compound, space group, system, functional, remark, log₁₀[Φ/(atoms m⁻¹ s⁻¹)] at 100 °C, log₁₀[Φ/(atoms m⁻¹ s⁻¹)] at 400 °C, log₁₀[Φ/(atoms m⁻¹ s⁻¹)] at 800 °C
hexagonal WC, P-6m2, "sulfur interstitial migration, at rest S takes a site of C and pushes that atom out, in the fastest direction, within the (001) plane, under 1 bar each of H2S and H2, as if the solution stayed dilute and no compound formed", RPBE + harmonic transition-state theory on rescaled r2SCAN geometries and vibrations, "not checked against measurements; the small cell strains the saddle, raising its energy; a lower path may have been missed", -118.4, -56.9, -28.3